Computed values

- BaCaGa (#129), neutral O_i center, 24-atom cell: BEEF-vdW density of states within about 0.4 eV of the Fermi level 1.181 states/eV per atom
- SrCaSiO4 (#11): GW (G₀W₀@r2SCAN) calculated widest gap near the Fermi level 6.908 eV, calculated gap between filled and empty levels 6.908 eV